We ran DFT (r2SCAN) on SnSc$_{2}$N [No. 194] and found that its modulus of rigidity (G) is 81 GPa and its Young's modulus (Y) is 198 GPa. When Ca$_{12}$Ti$_{11}$GeB$_{24}$O$_{72}$ [No. 2] is calculated with DFT (r2SCAN), the density is 3.32 g/cm^3, the energy above the lowest-energy combination of other phases is 4 meV per atom and the cohesion energy is 6.60 eV per atom. When WIn$_{2}$O$_{6}$ [No. 150] is calculated with DFT (r2SCAN), the density is 7.66 g/cm^3 and the cohesion energy is 5.36 eV per atom. We ran r2SCAN+rVV10 on PuTe$_{3}$ [No. 63] and found that its ΔH$_{f}$ is -1.0 eV per atom. We ran HSE06 (on a learned potential's structures, which DFT didn't relax again where its forces were small, with any size correction from that potential's own relaxations, and in HSE06's lattice) on rutile SnO$_{2}$ [No. 136] and found that its HSE06 migration energy for vacancy-mediated O diffusion along the most favorable pathway is 1.43 eV. When Tc$_{4}$YP$_{2}$ [No. 65] is calculated with DFT (r2SCAN), the incompressibility is 199 GPa. We ran band alignment (HSE06, as a correction to r2SCAN) on the (100) surface plane of V$_{2}$ZrCaO$_{8}$ [No. 119] and found that its HSE06 CBO vs. InP is -0.44 eV, its HSE06 valence band offset (hole barrier) from InP is 3.07 eV and its limiting energy barrier from InP at the lowest-energy facet with the HSE06 hybrid functional is -0.44 eV. We ran r2SCAN+rVV10 on Cs$_{2}$S$_{3}$ [No. 36] and found that its density is 3.60 g/cm^3, its energy above the lowest-energy combination of other phases is -39 meV per atom and its cohesion energy is 3.16 eV per atom. When Cs2S3 (Cmc21) is measured, the density is 3.47 g/cm³. When PdLa$_{2}$O$_{4}$ [No. 64] is calculated with DFT (r2SCAN), the density is 7.05 g/cm^3, the energy above the lowest-energy combination of other phases is 22 meV per atom and the cohesion energy is 6.16 eV per atom. In the lab, PdLa2O4 (I4/mmm) shows a density of 7.177 g/cm³ (powder, X-ray). When Cs$_{2}$SiS$_{3}$ [No. 12] is calculated with DFT (r2SCAN), the calculated E$_{gap}$ is 3.4 eV. We ran r2SCAN+rVV10 on La4Sb3Cl [I4/mmm] and found that its net magnetization is 0.0 μ_B/atom. We ran DFT (r2SCAN) on the (001) surface of MnHf15O32 [P1] and found that its surface energy γ is 1.7 J m⁻². We ran DFT (r2SCAN) on the (011) surface of ScRhO3 [P21/c] (remark: may be polar) and found that its surface energy γ is 1.9 J m⁻². When Y11AuF36 [P1] is calculated with DFT (r2SCAN), the volume per atom is 12 Å3/atom. We ran DFT (r2SCAN) on AlHf$_{3}$B$_{8}$ [No. 191] and found that its ΔH$_{f}$ is -0.8 eV per atom. We ran DFT (r2SCAN) on Nd2Ni2Ag [Cmmm] (remark: 4f moments left out) and found that its net magnetization is 0.0 μ_B/atom. When Cu2CoO5 [C2/c] is calculated with DFT (r2SCAN), the density is 5.91 g/cm^3, the energy above the lowest-energy combination of other phases is 101 meV per atom and the cohesion energy is 4.05 eV per atom. We ran an optimally tuned hybrid (PBE-based) on wurtzstannite ZnCu$_{2}$GeS$_{4}$ and found that its tuned amount of Fock exchange in the short range is 24.3 % and its quadratic spread of the Wannier function used to tune the functional is 4.06 Å². We ran DFT (r2SCAN) on CdAg$_{2}$SiS$_{4}$ [No. 31] and found that its lowest antisite pair formation energy is 0.22 eV. When Tl$_{3}$LiO$_{2}$ [No. 2] is calculated with DFT (r2SCAN) (remark: with most of the surface rearranged), the weighted surface energy γ̄ (Wulff shape) is 0.10 J m⁻², the proportion of the equilibrium particle surface occupied by the dominant facet type is 23 %, the flatness of the Wulff construction is 1.23, the elongation of the Wulff shape is 1.667, the sphericity Ψ of the equilibrium particle shape is 0.84 and the formation energy at a particle size of 5 nm is -0.892 eV per atom. We ran HSE06 with spin-orbit coupling on MoMg$_{3}$O$_{6}$ [No. 146] and found that its HSE06 direct–fundamental gap difference including SOC is 0.16 eV and its decrease in the HSE06 bandgap on including SOC is 0.03 eV. When SnBe$_{15}$Te$_{8}$S$_{8}$ [No. 5] (carriers: holes) is calculated with HSE06 with spin-orbit coupling where it matters, averaged at 300 K, over all directions, the avg. m$_{h}$* at the HSE06 level is 1.92 m0. When Rb2InGe4As7 [Cm] is calculated with DFT (r2SCAN), the density is 4.57 g/cm^3, the energy above the lowest-energy combination of other phases is -1 meV per atom and the cohesion energy is 3.12 eV per atom. We ran r2SCAN+rVV10 on ZnLa$_{4}$Te$_{3}$ [No. 221] and found that its modulus of rigidity (G) is 29 GPa and its Young's modulus (Y) is 74 GPa.